Computed values

- zinc-blende SiGe, missing Si atom adjacent to a missing Ge atom (VSi–VGe), an ordered alloy, charge -1, spin 1/2, about C1 symmetry, nucleus: Ge with 3 Si at 2.41 to 2.49 Å, 3.61 Å from the atom with the most spin: HSE06 (remark: the ground state is unsure; sensitive to the k-mesh; rough, as it's sensitive to the k-mesh; the isotropic part lacks core polarization) a_iso(⁷³Ge) -124 MHz, ⁷³Ge dipolar hyperfine constant T (A∥ = a_iso + 2T) -6.44 MHz
- diamond-cubic Ge, Ge vacancy adjacent to a B substitutional (VGe–BGe), at the measured lattice, charge 0, spin 1/2, about Cs symmetry, nucleus: Ge with 4 Ge at 2.45 to 2.47 Å, 2.47 Å from the atom with the most spin, mean of 2 alike: PBEsol on HSE06 geometries (remark: sensitive to the k-mesh; the isotropic part lacks core polarization) a_iso(⁷³Ge) -7.17 MHz, ⁷³Ge dipolar hyperfine constant T (A∥ = a_iso + 2T) -1.77 MHz